First-principles data

DFT-r2SCAN predicts that MgGaAl [F-43m] has a minimum gallium–aluminum bond distance d_min of 2.68 Å and a minimum magnesium–gallium bond distance d_min of 2.68 Å.
r²SCAN+rVV10 predicts that K4Ce3BiSe8 [R-3m] has a number of electrons in occupied 3p states per K atom of 6.0, a centre of gravity of the occupied K 3p states with respect to the top of the valence band of -14.40 eV, a number of electrons in occupied 5d states per Ce atom of 1.7, a number of electrons in occupied 4f states per Ce atom of 1.2, a centre of gravity of the occupied Ce 4f states with respect to the top of the valence band of -0.25 eV and a number of electrons in occupied 6s states per Bi atom of 2.0.
DFT-HSE06 predicts that RbH5 [C2/m, No. 12] has a calculated Eg of 3.27 eV.
DFT-r2SCAN predicts that In6Pt3Ca [P2_1/m, No. 11] has a minimum platinum–indium bond distance d_min of 2.67 Å and a minimum calcium–platinum bond distance d_min of 3.16 Å.
DFT-r2SCAN gives AgTaZr2 [Pmmm, No. 47] an unscreened free-carrier plasma energy ħω_p of 4.42 eV, an unscreened plasma energy (minimum over polarisation directions) of 3.71 eV, a lowest bulk plasmon energy of 13.68 eV, a −Re(ε)/Im(ε) at a wavelength of 633 nm of 0.15, a solar energy absorption of an opaque layer of 38 % and a luminous transmittance of a 10 nm thick film of 20 %.
DFT-r2SCAN gives GaPt2LaGe [P4/nmm, No. 129] a number of electrons in occupied 5d states per La atom of 2.1, a centre of gravity of the occupied La 5d states with respect to the Fermi energy of -2.72 eV, a number of electrons in occupied 4f states per La atom of 0.2, a centre of gravity of the occupied La 4f states with respect to the Fermi energy of -2.13 eV, a number of electrons in occupied 5d states per Pt atom of 8.9 and a centre of gravity of the occupied Pt 5d states with respect to the Fermi energy of -3.68 eV.
r²SCAN shifted to the HSE06 gap gives Nb3La2O8S2 [Pnnm, No. 58] a calculated absorption onset energy minus bandgap of 0.85 eV, a lowest photon energy with direct absorption coefficient α_dir ≥ 10 μm⁻¹ of 2.78 eV, a 589 nm absorption coefficient due to k-conserving transitions of 0.52 per μm and a limiting efficiency of a 0.5-micrometre-thick solar cell based on the direct absorption spectrum of 15.2 %.
r²SCAN+rVV10 shifted to the HSE06 gap predicts that ZnLaCsTe3 [Cmcm, No. 63] has a refractive index extrapolated to infinite wavelength of 2.49, an ε∞ of 6.19, an optical constant n at 589 nm of 2.75, a birefringence in the long-wavelength limit of 0.158, a refractive-index anisotropy at 589 nm of 0.234 and a lowest photon energy with direct absorption coefficient α_dir ≥ 1 μm⁻¹ of 2.49 eV.